PBEsol+DMFT run on VMn2Zn (P4/mmm), (110) surface plane, 8.2 Å film finished: maximum long-time d-shell magnetic moment in the paramagnetic phase = 2.432 μB, maximum instantaneous local moment of a d shell = 2.952 μB
PBEsol+DMFT run on RuCo2Cu2Al5 (Amm2) finished: maximum long-time d-shell magnetic moment in the paramagnetic phase = 0.366 μB, maximum instantaneous local moment of a d shell = 1.346 μB, quasiparticle mass renormalization = 1.457
PBEsol+DMFT run on V4InC2Sb (P-6m2), indium-site zinc, 1 in 4 finished: maximum long-time d-shell magnetic moment in the paramagnetic phase = 0.276 μB, maximum instantaneous local moment of a d shell = 1.825 μB
PBEsol+DMFT run on CsAgRuBr3Cl3 (P1) finished: maximum long-time d-shell magnetic moment in the paramagnetic phase = 1.720 μB, maximum instantaneous local moment of a d shell = 2.113 μB
PBEsol+DMFT run on TiNbMoZn (P4mm) finished: maximum long-time d-shell magnetic moment in the paramagnetic phase = 0.110 μB, maximum instantaneous local moment of a d shell = 1.763 μB, quasiparticle mass renormalization = 1.121
PBEsol+DMFT run on γ′-Ni3Al (Pm-3m), Fe substituting for Ni, 1 in 24 finished: maximum long-time d-shell magnetic moment in the paramagnetic phase = 2.324 μB, maximum instantaneous local moment of a d shell = 2.589 μB
PBEsol+DMFT run on CoTl2GeO6 (R3), thallium-site tin (site 2 of 2), 1 in 8 finished: maximum long-time d-shell magnetic moment in the paramagnetic phase = 2.861 μB, maximum instantaneous local moment of a d shell = 2.889 μB
PBEsol+DMFT run on Sc3FeGa3Sn2 (P-62m), neutral antisite iron on the gallium sublattice, 27-atom cell finished: maximum long-time d-shell magnetic moment in the paramagnetic phase = 1.903 μB, maximum instantaneous local moment of a d shell = 2.393 μB
PBEsol+DMFT run on MgZrCo4 (F-43m), magnesium-site indium, 1 in 4 finished: maximum long-time d-shell magnetic moment in the paramagnetic phase = 0.424 μB, maximum instantaneous local moment of a d shell = 1.496 μB
PBEsol+DMFT run on Ba3Ti2MnO9 (P-3m1), neutral antisite manganese on the titanium sublattice, 45-atom cell finished: maximum long-time d-shell magnetic moment in the paramagnetic phase = 2.948 μB, maximum instantaneous local moment of a d shell = 3.156 μB
PBEsol+DMFT run on MoAl (Fd-3m), (001) surface plane, 4.6 Å film finished: maximum long-time d-shell magnetic moment in the paramagnetic phase = 0.457 μB, maximum instantaneous local moment of a d shell = 1.928 μB, quasiparticle mass renormalization = 1.297
PBEsol+DMFT run on CoRh3As4S4 (R3) finished: maximum long-time d-shell magnetic moment in the paramagnetic phase = 0.030 μB, maximum instantaneous local moment of a d shell = 1.322 μB
PBEsol+DMFT run on Ru2FeAl (R-3m) finished: maximum long-time d-shell magnetic moment in the paramagnetic phase = 2.512 μB, maximum instantaneous local moment of a d shell = 2.768 μB
PBEsol+DMFT run on CsMnBiCl6 (P312) finished: maximum long-time d-shell magnetic moment in the paramagnetic phase = 4.858 μB, maximum instantaneous local moment of a d shell = 4.872 μB
PBEsol+DMFT run on Mg6CrNiO8 (P4/mmm) finished: maximum long-time d-shell magnetic moment in the paramagnetic phase = 3.856 μB, maximum instantaneous local moment of a d shell = 3.919 μB
PBEsol+DMFT run on Fe6PtPdNi2 (P4mm), (110) surface plane, 3.7 Å film finished: maximum long-time d-shell magnetic moment in the paramagnetic phase = 2.865 μB, maximum instantaneous local moment of a d shell = 2.970 μB
PBEsol+DMFT run on La3MnGaSe7 (P6_3) (remark: not the ground state) finished: maximum long-time d-shell magnetic moment in the paramagnetic phase = 4.726 μB, maximum instantaneous local moment of a d shell = 4.755 μB
PBEsol+DMFT run on HfTa3Nb2N6 (P3m1), neutral Nb vacancy (site 1 of 2), 48-atom cell finished: maximum long-time d-shell magnetic moment in the paramagnetic phase = 0.174 μB, maximum instantaneous local moment of a d shell = 1.571 μB
PBEsol+DMFT run on NbMn4In (F-43m), indium-site lead, 1 in 4 finished: maximum long-time d-shell magnetic moment in the paramagnetic phase = 1.015 μB, maximum instantaneous local moment of a d shell = 2.239 μB
PBEsol+DMFT run on Pd2NiTe2 (Ibam), (010) surface plane, 5.6 Å film finished: maximum long-time d-shell magnetic moment in the paramagnetic phase = 0.108 μB, maximum instantaneous local moment of a d shell = 1.006 μB, quasiparticle mass renormalization = 1.207
PBEsol+DMFT run on ScFe4Si2 (P4_2/mnm), (001) surface plane, 5.6 Å film finished: maximum long-time d-shell magnetic moment in the paramagnetic phase = 1.567 μB, maximum instantaneous local moment of a d shell = 2.239 μB, quasiparticle mass renormalization = 2.987
PBEsol+DMFT run on AlB2-type titanium diboride, boron-site oxygen, 1 in 16 finished: maximum long-time d-shell magnetic moment in the paramagnetic phase = 0.077 μB, maximum instantaneous local moment of a d shell = 1.560 μB
PBEsol+DMFT run on L10 CoPt finished: maximum long-time d-shell magnetic moment in the paramagnetic phase = 1.417 μB, maximum instantaneous local moment of a d shell = 1.852 μB
PBEsol+DMFT run on Ta4Mo (R-3m), (0001) surface plane, 14.1 Å film finished: maximum long-time d-shell magnetic moment in the paramagnetic phase = 0.068 μB, maximum instantaneous local moment of a d shell = 1.759 μB, quasiparticle mass renormalization = 1.013
PBEsol+DMFT run on CrMo2CN2 (P-6m2), (11-20) surface plane, 4.2 Å film finished: maximum long-time d-shell magnetic moment in the paramagnetic phase = 0.744 μB, maximum instantaneous local moment of a d shell = 2.096 μB, quasiparticle mass renormalization = 1.352
PBEsol+DMFT run on Fe2CoSn3 (Cmmm), Ga substituting for Co, 1 in 6 finished: maximum long-time d-shell magnetic moment in the paramagnetic phase = 1.743 μB, maximum instantaneous local moment of a d shell = 2.272 μB
PBEsol+DMFT run on indium monosulfide (Pnnm), indium-site titanium, 25% Ti finished: maximum long-time d-shell magnetic moment in the paramagnetic phase = 0.723 μB, maximum instantaneous local moment of a d shell = 1.608 μB
PBEsol+DMFT run on CoCu2Al4 (R-3m), neutral O interstitial, 28-atom cell finished: maximum long-time d-shell magnetic moment in the paramagnetic phase = 0.364 μB, maximum instantaneous local moment of a d shell = 1.395 μB
PBEsol+DMFT run on MoCuAl2 (P4/mmm) finished: maximum long-time d-shell magnetic moment in the paramagnetic phase = 0.351 μB, maximum instantaneous local moment of a d shell = 1.718 μB
PBEsol+DMFT run on K2H2MnOF5 (P2_1/m), neutral vacancy on the oxygen sublattice, 44-atom cell (remark: not the ground state) finished: maximum long-time d-shell magnetic moment in the paramagnetic phase = 3.918 μB, maximum instantaneous local moment of a d shell = 3.967 μB
PBEsol+DMFT run on Heusler MnPd2Sn, (110) surface plane, 4.5 Å film finished: maximum long-time d-shell magnetic moment in the paramagnetic phase = 4.132 μB, maximum instantaneous local moment of a d shell = 4.190 μB
PBEsol+DMFT run on Ti3TaRu2 (P4/mmm), neutral vacancy on the titanium sublattice (8-fold site), 24-atom cell finished: maximum long-time d-shell magnetic moment in the paramagnetic phase = 0.103 μB, maximum instantaneous local moment of a d shell = 1.587 μB